First-principles data

compound, symmetry, method, imaginary part of the interband dielectric function at 3 eV, imaginary part of the interband dielectric function at 5 eV
YNiGa, No. 189, r2SCAN meta-GGA, 15, 6.3